Calculated properties

| Formula | Space group | Functional | Enthalpy of formation [eV atom⁻¹] |
|---|---|---|---|
| SnCd₂GeO₆ | R3, #146 | DFT (PBE) | -1.4 |